DFT results

Compound, System, Method, Remark, Result
Zn(C2H5)2 adsorbed on Rh(111) precovered with 1.3 hfac per nm², "1.57 nm² cell, hfac: hexafluoroacetylacetonate", RPBE//rev-vdW-DF2, the same calculation in rev-vdW-DF2 missed its lab check on clean surfaces; an adsorbed state may be short-lived; it may split as it lands, binding energy to the surface (negative if bound) 0.45 eV
"AlMe2(OiPr) adsorbed on Ge(100)-(2×1), with one OH and one H on each dimer, and every OH on the same side of the row", "coverage 0.78 per nm², intact", ωB97M-V//r2SCAN+rVV10, "not checked against measurements; counts from the monomer, though the vapour can be largely dimers", ΔE_ads (negative means binding) -1.97 eV
"SiH3Br–MoSi2(110) adsorption system (tetragonal substrate, molybdenum/silicon surface termination)", -, r2SCAN+rVV10//rev-vdW-DF2, the same calculation in rev-vdW-DF2 missed its lab check, "binding energy to the surface (negative if bound) -1.80 eV; energy of formation from SiH4(g), HBr(g) and H2(g) -2.58 eV"
"aniline adsorbed on GaN(0001), with H on three in four of the top Ga atoms", "coverage 0.95 per nm², intact", ωB97M-V//r2SCAN+rVV10, not checked against measurements; the slab has an unscreened polarization field; a bond of the surface opens, ΔE_ads (negative means binding) -2.06 eV